First-principles data

Ga2Mn2YC (space group P4/mmm, no. 123), neutral missing C atom (v_C), 24-atom cell, from the pure elements
functional: PET-OMat-S (machine-learned potential)
E_form: 0.86 eV

Zn4CuCa2Ge3 (space group P-4m2, no. 115), neutral missing Ge atom (v_Ge) (4-fold site), 30-atom cell, from the pure elements
functional: LDA
remark: doubtful: it includes the strain energy of another functional's geometry
E_form: 1.49 eV